Formula & Symmetry & Case & Theory & Remark & Result \\
\hline
initially bare RuAl(110), after adsorbing 16.0 Cl per nm² & - & 1.00 nm² cell & r2SCAN+rVV10 & a rebuilt layer, which a real surface needn't reach; r2SCAN+rVV10's magnetism here may be an artefact & Q_Bader (mean, before modification) of surface Ru that ends up bonded to 1 added Cl -1.83 e; mean Bader charge of surface Ru bonded to 1 added Cl, after modification -0.75 e; initial mean bond distance to back-bonded Al neighbors, intact bonds, for surface Ru that takes up 1 added Cl 2.577 Å; mean bond distance from surface Ru carrying 1 added Cl to its back-bonded Al neighbours, intact bonds, after modification 2.631 Å \\
Rh & Fm-3m, no. 225 & Zr randomly substituted for Rh, defect-to-lattice-site ratio 12.0:100 & LDA on PBEsol geometries & - & g(EF), electronic density of states per atom at the Fermi level 1.1 states/(eV atom) \\
one Hf atom adsorbed on O-covered TiN(111) (1 ML O at the positions of the next N plane) & - & - & rev-vdW-DF2 & the same calculation in r2SCAN+rVV10 missed its lab check on metal adatoms; an idealized termination & E_ads (vs. isolated atom, negative = bound) -6.564 eV \\
(110) surface of germanium with one F atop every top-layer Ge atom & - & etch step F(g) → F (on its neighbour Ge), with the surface's Ge-Ge parted (the first reaction of F• near the Ge-Ge chain bond of (*Ge)(*GeF)2GeF), in-plane supercell area: 1.36 nm2 & RPBE//r2SCAN+rVV10 & not checked against measurements & product energy with respect to the separated reactants -2.86 eV \\
amorphous Ga-Zn oxide (Ga:Zn = 2:1) & - & Ga atom (bonded to 4 O at 1.83 to 1.89 Å) (the 2nd highest in coupling of 3 such), defect-free, quenched sample 7 & r²SCAN & such values missed their lab check; a learned potential made the glass & C_Q(⁷¹Ga) 12.3 MHz; EFG asymmetry parameter η 0.86 \\
InGaZnO4 quenched into the amorphous state at 3 K ps⁻¹ & - & H atom (of a hydroxyl; nearest O at 0.979 and 1.86 Å; its O has In at 2.14 Å (which has 5 O), In at 2.25 Å (5 O)) at interstitial H (charge +1; as a hydroxyl; nearest metals In at 2.6 Å, In at 2.6 Å, In at 2.6 Å, Zn at 2.7 Å and Zn at 3.0 Å) & r²SCAN & such values missed their lab check, which had only other elements; a learned potential made the glass & ²H NMR quadrupolar coupling parameter C_Q 0.251 MHz; EFG asymmetry parameter η 0.03 \\
Ga at the Mo(110)/TiN(111) coincidence interface with N-terminated TiN & - & Γ = 1/0.98 atoms/nm², 14:13 interface supercell, twisted by 0.8°, TiN lattice strained 0.2% and -2.7% & r²SCAN & not checked against measurements; an idealized interface, with no sites tried inside the TiN; the fracture surfaces are metastable & surface segregation energy E_seg^surf relative to substitution in bulk Mo, solute on the TiN fracture surface (negative if bound) -1.09 eV \\
β-Si3N4(0001) with 6.0 Cl and 6.0 NH per nm² & - & etch step (*N)2(*NH)SiCl + HCl(g) + H2O(g) → (*N)2SiCl2···*NH2 + H2O(g) (HCl adding across the Si-N back bond (to *NH), with H2O as the proton's relay), 1.50 nm² cell & r2SCAN+rVV10 & one edge is a state of the slab's back & energy of the highest occupied state of the initial slab, referenced to vacuum -6.42 eV; lowest unoccupied level of the slab relative to the vacuum level before reaction -1.85 eV; slab HOMO energy vs. vacuum after reaction, with any gas-phase product removed -6.61 eV; lowest unoccupied eigenvalue of the reacted slab, referenced to the vacuum level, with no gas-phase products present -2.32 eV \\
clean Si0.5Ge0.5(100)-p(2×2) with buckled dimers & - & surface Si atom (bonded to Si and 2 Ge, and to N of the adsorbate; 0.6 Å below the adsorbate-free surface's top heavy atom) beside intact adsorbed Hf(NMe2)4, at a coverage of 0.82/nm² & HSE06 ΔSCF on r2SCAN+rVV10 geometries & its lab check passed, but had no case like this; one random arrangement of the alloy; a bond of the surface opens & Si 2p3/2 core ionization energy (relative to the vacuum level of the surface with no adsorbate, calibrated using one experimental peak) 104.62 eV; Si 2p3/2 chemical shift referenced to the substrate's own Si 2p3/2 line 0.39 eV \\
AlN & - & O_N-Mg_Al pair, charge +1, spin 1/2, about Cs symmetry, nucleus: N with 3 Al at 1.91 Å and 1 Mg at 2.21 Å, with the most spin & r2SCAN on HSE06 geometries & - & CQ(¹⁴N) 3.73 MHz; site spin magnetisation (Voronoi-cell integration) 0.475 electrons \\
the reaction Co(Me-amd)2(g) + 2/3 Si3H8(g) → CoSi2(s) + 2 CH3CHNCH3(g) + 2 HCN(g) + 11/3 H2(g) & - & Me-amd: N,N'-dimethylacetamidinate & r2SCAN+rVV10//rev-vdW-DF2 & this method missed its lab check, putting depositions too far uphill & electronic energy of reaction 1.40 eV; thermodynamic driving force as ΔG of reaction at 200 °C, each gas at 1 bar -2.75 eV; thermodynamic driving force as ΔG of reaction at 300 °C, each gas at 1 bar -3.49 eV; thermodynamic driving force as ΔG of reaction at 400 °C, each gas at 1 bar -4.23 eV \\
rutile GeO2 & P42/mnm & Ga on Ge's site, net spin 1 μB at charge 0 and 0 μB at charge -1 & HSE & - & ΔQ (0/-1) 2.18 amu^½ Å; maximum ionic displacement between the 0 and -1 charge states 0.16 Å \\
fragmentation of adsorbed Ti(CH3)Cl3 into adsorbed Ti(CH2)Cl3 and one hydrogen adatom on the Si-terminated (111) face of C54 TiSi2 precovered with titanium at an areal density of 17.6 atoms/nm² & - & periodic surface cell of 1.36 square nanometres & harmonic transition-state theory on r2SCAN+rVV10//rev-vdW-DF2 & the same calculation in rev-vdW-DF2 missed its lab check on clean surfaces' barriers; the program warned about an electronic state; may be too fast, as any rise to the separated fragments isn't counted & log10 of the fraction of gas-phase collisions with the surface that lead to reaction at 300 °C 0.0 \\
BAs (F-43m) with C on 6.25% of the As sites (2.3×10²¹ cm⁻³) & - & periodic array of neutral dopants, at the undoped r2SCAN lattice, no spin-orbit coupling & LAK on r2SCAN geometries & not checked against measurements & zone-folding-corrected Fermi velocity ratio vF(doped)/vF(undoped band) 0.98; Bloch spectral weight of the unfolded band at the Fermi level EF 95 %; C character of the band at the Fermi surface 2.9 %; pre-doping band weight on the replaced atom at EF 3.4 % \\
zinc-blende GaP & F-43m & Pt on Ga's site, charge -2, spin 1/2, about Cs symmetry, nucleus: P with 1 Pt at 2.32 Å and 3 Ga at 2.33 to 2.34 Å, 2.32 Å from the atom with the most spin & PBEsol on HSE06 geometries & the isotropic part lacks core polarization; in a test radical the isotropic part was over 25% off the all-electron value & isotropic hfcc a(³¹P) 357 MHz; ³¹P anisotropic hyperfine coupling constant b (A∥ = a + 2b) 53.4 MHz \\
Si2H6 adsorbed at 5.7 CO nm⁻² precoverage on the Ni-terminated δ-Ni2Si(100) surface (axes b<a<c) & - & periodic surface cell of 1.05 square nanometres & RPBE//rev-vdW-DF2 & the same calculation in rev-vdW-DF2 missed its lab check on clean surfaces; an adsorbate has partly split; it may split as it lands & adsorption energy (negative values indicate binding) -0.09 eV; change in adsorption energy relative to the clean surface (positive = weaker binding) 1.97 eV \\
a-SiOₓ, x = 1.75, with a single Co interstitial & - & charge state +2, ground-state site in each structural model, averaged over models & r²SCAN & the glass is a bond-switching model & total spin moment M_tot 3 μB \\
polar Pca2₁ ZrO2 with cation-site La and anion-site Cl fractions of 6.25% and 3.12% respectively & - & σ = 0, Zr30La2O62Cl2 SQS (one configuration), monodomain, direction 1 = longest axis, direction 3 = +P defined from the fluorite structure & r²SCAN & not checked against measurements & stiffness matrix element C44 77 GPa; stiffness matrix element C55 75 GPa; stiffness matrix element C66 103 GPa \\
short-circuited NiAl(110)/wurtzite ZnO(0001)/NiAl(110) capacitor & - & 8 cation planes thick, CsCl-type NiAl strained to fit the film, abrupt single-domain model, at the interface that the polarization points toward & r2SCAN+rVV10 & not checked against measurements & interfacial separation (outermost film cations to first electrode plane) 2.34 Å; out-of-plane buckling of the electrode's atomic layer adjacent to the film 0.23 Å; areal Bader charge density of the nearer half of the electrode -0.66 e/nm²; mean Bader charge q_Bader of the film's outermost O -1.25 e; greatest out-of-plane protrusion of the film's O atoms past its interfacial cation layer -0.69 Å \\
gaseous CuBr2 & - & name: copper dibromide & B2GP-PLYP-D3(BJ)//ωB97X-D3(BJ) & this method's mean absolute error is over its lab check's limit; the double hybrid and the other functionals disagree & adiabatic electron affinity (AEA) 4.97 eV \\
β-Ga2O3 & C2/m & In on Ga's site next to a vacancy of O, charge +1, spin 1/2, on the Ga site with 4 O at a mean 1.84 Å and the O site with 3 Ga at a mean 1.91 Å, about Cs symmetry, nucleus: O with 3 Ga at 1.84 to 1.97 Å, 3.05 Å from the atom with the most spin, mean of 2 alike & HSE & this charge is never the stable one & isotropic hyperfine interaction with the oxygen-17 nucleus -16.4 MHz; A_dip(¹⁷O) (A∥ = A_iso + 2A_dip) -3.46 MHz; ¹⁷O nuclear quadrupole coupling e²Qq/h 4.23 MHz; EFG asymmetry parameter η 0.55; site spin magnetisation (Voronoi-cell integration) 0.029 electrons; Ns↑ − Ns↓ in the atom's PAW sphere 0.002 electrons \\
unpassivated, adsorbate-free Ge(001) surface, 2×1 & - & reaction SiH4(g) → SiH3* + H* (dissociative adsorption; SiH3 goes to the Ge atom and H to the B atom) at the two atoms of one dimer (bare Ge and bare B), 2.56 nm² simulation cell & transition-state theory on HSE06-D3(BJ)//r2SCAN+rVV10 & r2SCAN+rVV10 missed its lab check on barriers; a higher saddle may lie on the way; the saddle covers only a later part of the step & log10 k (s⁻¹) for barrier crossing from the initial state of the path, 300 °C 12.0; log10 k (s⁻¹) for barrier crossing from the initial state of the path, 400 °C 12.1; log10 k (s⁻¹) for barrier crossing from the initial state of the path, 500 °C 12.1 \\
P segregant at the O-terminated Rh(111)/SiO2(0001) coincidence interface (SiO2 as α-quartz) & - & Γ = 1/0.81 atoms/nm², 13:4 interface supercell, twisted by 13.9°, SiO2 lattice strained -1.5% and -1.5% & GGA-PBEsol & the same calculation in r2SCAN missed its lab check; an idealized interface, with no sites tried inside the SiO2; a lower, rearranged form isn't counted; may depend strongly on the coverage; the fracture surfaces are metastable; the bare oxygen-rich face may have a lower form & change in Griffith work of interfacial separation per solute atom (Rice-Wang, negative if embrittling), solute on the rhodium fracture surface -0.95 eV \\
In_Al near the a-Al2O3/a-InGaZnO4 interface & - & 2.0 Å into the amorphous Al2O3 from interface 2, at a site bonded to 4 O, Fermi level at the VBM of amorphous InGaZnO4, against tetragonal In and fcc Al & r²SCAN & one site in one model; not checked against measurements & ΔHf (q = 0) 4.84 eV \\
m-phase Hf0.5Zr0.5O2 (P21/c) containing lanthanum at 12.5% and molybdenum at 6.25% of all cations & - & stress-free, Hf13Zr13La4Mo2O64 SQS supercell, one configuration & DFT-LDA & not checked against measurements; the monoclinic phase is strongly distorted & total energy difference with respect to the polar Pca2_1 polymorph -10.6 meV per formula unit \\
initially unpassivated GaAs(110) with bromine adsorbed to an areal density of 8.9 atoms/nm² & - & reaction 1/2 Br2(g) → Br(surface), in-plane supercell area: 1.35 nm2 & RPBE//r2SCAN+rVV10 & r2SCAN+rVV10 missed its lab check on metals; a rebuilt layer, which a real surface needn't reach & mean energy of reaction for building up this coverage from zero -1.11 eV; avg. reaction energy, initial coverage 5.9 nm⁻², final coverage as stated -0.92 eV \\
hexafluorobutadiene adsorbed on 4H-SiC(0001), with one H on each top Si atom & - & molecular adsorption, coverage 1.02 nm⁻² & ωB97M-V//r2SCAN+rVV10 & not checked against measurements & E_ads (negative for stable adsorption) -0.35 eV \\
Si(001)-(2×1) surface terminated with hydrogen except at the reaction site & - & band of the Si-Ge stretch of GeH3 bonded to Si (mixed with the motion of the slab's own bonds; one mode per cell) at the reacting site after the step Ge2H6(g) → GeH3* + GeH3* (at the two atoms of one dimer (bare Si and bare Sn)), slab model with a cell area of 2.4 nm² & GGA-PBEsol & the product may have lower forms; less sure, as it couples to atoms that were held & band position (harmonic approximation) 402 cm^-1 \\
reaction 2 Al(CH3CH(CH2)CH3)3(g) + 1/2 [Cu(iPr-amd)]2(g) → CuAl(s) + Al(CH3CH(CH2)CH3)2(iPr-amd)(g) + 4 CH3C(CH2)CH3(g) + 2 H2(g) & - & iPr-amd: N,N'-diisopropylacetamidinate & ωB97M-V with measured sublimation enthalpies and rev-vdW-DF2's formation energy of the solid & this method missed its lab check & reaction enthalpy ΔH at T = 298 K 0.20 eV \\
reaction Pt(CH3)2(CO)2* → Pt(CH3)(CO)2* + CH3* on Si-terminated PtSi(011) (axes b < a < c) precovered with 17.7 Pt per nm² & - & periodic surface cell of 1.58 square nanometres & optB88-vdW//rev-vdW-DF2 & the same calculation in rev-vdW-DF2 missed its lab check on clean surfaces' barriers; the clean surface's value is doubtful & transition-state destabilization relative to the clean surface, both energies referenced to the gas (positive = less stable) -0.90 eV \\
WO3 & P21/c, no. 14 & Ni_i & HSE & a lower state may be missing; a further charge may be stable; this method missed its lab check & most positive stable charge state 3 e; lowest stable charge state q 0.00 e \\
bare amorphous Al2O3 & - & one impact of a neutral 25 eV H atom, incident along the normal, on a line that passes 0.79 Å from O 0.6 Å below the top and 0.88 Å from Al 1.2 Å below the top, slab at 0 K, at the moment of the greatest force on the projectile & PBEsol on r2SCAN geometries & not checked against measurements; one trajectory, not a mean; a learned potential made the glass & potential energy relative to the slab at rest and the projectile at infinity 10.78 eV \\